Q: What does optB86b-vdW give for the ordered In0.25Ga0.75N (010) surface [Cm, no. 8] (6.5 Å film) (remark: doubtful: it includes the strain energy of another functional's geometry)?
A: The E_surf is 1.7 J/m2.

Q: What does r²SCAN give for the ZrPtSi2 (010) surface [Pmc2_1, no. 26] (20.8 Å film) (remark: doubtful: it includes the strain energy of another functional's geometry)?
A: The E_surf is 2.4 J/m2.

Q: What does SevenNet-l3i5 (machine-learned potential) give for the In3P2As (11-20) surface [P3m1, no. 156] (4.2 Å film)?
A: The E_surf is 0.4 J/m2.

Task: estimate the SevenNet-0 (machine-learned potential) result for the (001) surface of Ta [Im-3m] (11.5 Å film).
Answer: E_surf 2.7 J/m2
Experiment gives Ta (bcc, Im-3m) a mean surface energy of 2.8 J/m².